## InGaZnO$_4$ with an amorphous structure, reaction Ga-O + NH3 → Ga-NH2 + H-O of one molecule with one Ga-O bond, at one 1.84 Å bond picked as typical, with the attacked Ga bonded to 4 O, and the leaving O to 2 Ga and 1 Zn at angles of 118° and 122° to the bond
r²SCAN+rVV10 results
remark: a learned potential made the glass; other bonds change too; rough, as the saddle's unstable mode wasn't resolved; the attacked bond doesn't fully break
ZPE of the transition state minus that of the free gas and the empty glass: 0.05 eV